{"compound": "S on N's site with added H near the interface of SiO2 on the polar faces of GaN", "system": "interface 1 (SiO2 on Ga-polar GaN(0001)), 3.9 Å into the GaN", "method": "r²SCAN", "remark": "one site in one model; one charge is only metastable; the same calculation in HSE06 missed its lab check", "transition level above valence band of GaN (+2/+1) [eV]": 2.65}
{"compound": "C on N's site with added H near the interface of Al2O3 on GaN(0001)", "system": "1.5 Å into the GaN from interface 1, the Ga face, (0001), of GaN against Al2O3", "method": "TASK", "remark": "one site in one model; a metastable level in HSE06; includes a wider rearrangement of the stack; its depth differs with its charge; the same calculation in HSE06 missed its lab check", "transition level above valence band of GaN (+4/+3) [eV]": 0.04, "transition level above valence band of GaN (+3/+2) [eV]": 0.50}
{"compound": "near-interfacial nitrogen vacancy in the Si3N4/GaN(1-100) system", "system": "6.3-Å depth into GaN relative to interface 2, bonded to 4 Ga atoms", "method": "TASK", "remark": "one site in one model; the same calculation in HSE06 missed its lab check", "transition level above valence band of GaN (+1/0) [eV]": 2.59, "transition level above valence band of GaN (0/-1) [eV]": 2.67}